Simulation summary

* Mo2Mn (I4/mmm), on the lattice of Nb2Mn: OFR2 density of states within about 0.2 eV of the Fermi level 1.167 states/eV per atom, mean Fermi velocity 2.950 10⁵ m/s, spin polarisation near the Fermi level 54.73 %, largest spin moment on one atom 2.557 μB
* LaCu₂Ga₂ (P4/nmm), in the LaRh₂Ga₂ lattice: r2SCAN+rVV10 density of states within about 0.2 eV of the Fermi level 0.590 states/eV per atom
* Li₂PtAl (F4̄3m): OFR2 density of states within about 0.2 eV of the Fermi level 0.340 states/eV per atom, mean Fermi velocity 8.624 10⁵ m/s
* Sc2FeIn (P4/mmm): hybrid DFT (HSE06) density of states within about 0.2 eV of the Fermi level 0.189 states/eV per atom, mean Fermi velocity 8.941 10⁵ m/s
* Pd₂PtSn₄ (C2/m), in the Pd₂NiSn₄ lattice: DFT (r2SCAN) density of states within about 0.2 eV of the Fermi level 0.338 states/eV per atom
* Ni₃Sb₂ (Ibam), (001) in-plane biaxial strain of +2%, no out-of-plane cell relaxation: hybrid DFT (HSE06) density of states within about 0.2 eV of the Fermi level 0.336 states/eV per atom, energy relative to the unstrained cell 9.885 meV/atom, mean in-plane stress, positive in tension 4.819 GPa
* FePt₂Zn (P4/mmm), +2.4% (001) biaxial strain: DFT (r2SCAN) density of states within about 0.2 eV of the Fermi level 0.464 states/eV per atom, mean Fermi velocity 5.263 10⁵ m/s, spin polarisation near the Fermi level -59.34 %, largest spin moment on one atom 3.315 μB, energy relative to the unstrained cell 12.04 meV/atom, mean in-plane stress, positive in tension 5.436 GPa
* NbZn₄ (R3̄m): hybrid DFT (HSE06) density of states within about 0.2 eV of the Fermi level 0.438 states/eV per atom
* TiAg₈ (I4/mmm): vdW-DF-cx density of states within about 0.2 eV of the Fermi level 0.693 states/eV per atom, spin polarisation near the Fermi level 23.07 %, largest spin moment on one atom 0.880 μB
* TiCo₄Cu (F4̄3m): PBEsol+SOC density of states within about 0.2 eV of the Fermi level 1.339 states/eV per atom, largest spin moment on one atom 1.262 μB, largest orbital moment on one atom, in size 0.074 μB
* Mo5Ni2 (C2/m), at 9 GPa: hybrid DFT (HSE06) density of states within about 0.2 eV of the Fermi level 0.520 states/eV per atom
* TaGe (Immm): MS2 density of states within about 0.2 eV of the Fermi level 0.224 states/eV per atom, mean Fermi velocity 4.069 10⁵ m/s